DFT results

At the LDA level, PtPdNi$_{2}$Si$_{4}$ (No. 6) shows a density of states within about 0.2 eV of the Fermi level of 0.251 states/eV per atom.

At the PBE+D3(BJ) level, WMoS4 (P-6m2) (+1.2% uniaxial strain along [11-20]) shows an energy relative to the unstrained cell of 1.642 meV/atom and a uniaxial stress, positive in tension of 2.623 GPa.

At the r2SCAN level, a 2D form of WSSe (+1% uniaxial strain along a shortest lattice vector) (remark: doubtful) shows a hole mass (harmonic mean over directions) of 0.400 m_e.

According to PBE, bcc W has a bulk modulus of 313 GPa. Measurements on it find a bulk modulus of 310 GPa (soft).

At the r2SCAN+rVV10 level, ordered Sn$_{0.5}$Ge$_{2.5}$N$_{4}$ (No. 166) (-0.8% biaxial strain in the (11-20) plane) shows a computed smallest direct gap of 1.952 eV.

According to PBEsol, rhombohedral perovskite LaAlO$_{3}$ (+2% uniaxial strain along [0001]) has a mean transverse strain of -0.381 %.

At the HSE06@PBE level, ordered Ta$_{1.5}$Nb$_{0.5}$O$_{5}$ (No. 6) (at 15 GPa) shows a computed smallest direct gap of 4.576 eV.

According to r2SCAN, ordered Mg$_{3}$Sb$_{1.5}$As$_{0.5}$ (No. 166) (at 3 GPa) has a lattice constant a of 8.874 Å, a lattice constant c of 11.38 Å, a density of 3.761 g/cm³, a mean distance to the nearest neighbour of 2.680 Å, a shortest distance from As to its first shell of neighbours of 2.637 Å and a longest distance from As to its first shell of neighbours of 2.637 Å.